optB88-vdW//r2SCAN+rVV10 run on pristine Co(0001), reaction Mo(cht)(CO)3 → Mo(cht)(CO)2* + CO* (Mo(cht)(CO)3 = tricarbonyl(cycloheptatriene)molybdenum), in-plane cell area 0.84 nm² (remark: r2SCAN+rVV10 missed its lab check on barriers) finished: ΔE‡ (from the adsorbed state) = 0.19 eV, transition-state energy relative to the separated reactants = -2.26 eV
r2SCAN+rVV10 run on pristine Cu(111), H2O adsorbed on a full inhibitor layer of diethyl sulfide (bound by Et2S → C4H9S* + ½ H2; 2.7 per nm²), in-plane cell area 1.48 nm² finished: shortest distance from the molecule's H to the surface's S = 2.43 Å, net QTAIM (Bader) charge of the adsorbed species = -0.07 e